Task: estimate the r2SCAN result for Pb3SnHgTe5 (R3m, no. 160).
Answer: average volume per atom 33.1 Å^3/atom

Task: estimate the PET-MAD-S 1.6 (machine-learned potential) result for Nb$_{6}$AlPb (No. 200).
Answer: average volume per atom 18.4 Å^3/atom